Compound  Symmetry  System  Theory  Remark  log10 of the equilibrium concentration of dissolved Cl in atoms per host atom at 100 °C  log10 of the equilibrium concentration of dissolved Cl in atoms per host atom at 400 °C  log10 of the equilibrium concentration of dissolved Cl in atoms per host atom at 800 °C
Pd (palladium)  Fm$\bar{3}$m  vacancy-trapped chlorine, vacancies in equilibrium, under 1 bar of Cl2, if no compound forms  RPBE on rescaled r2SCAN geometries  not checked against measurements; run without spin, though r2SCAN would give the crystal moments  -24.4  -14.7  -10.2
TaN (tantalum nitride)  P$\bar{6}$2m  Cl$_{i}$, Cl takes a site of N and pushes that atom out, under 1 bar each of HCl and H2, if no compound forms  RPBE on rescaled r2SCAN geometries  not checked against measurements; the small cell strains the interstitial, raising its energy  -110.0  -63.3  -41.6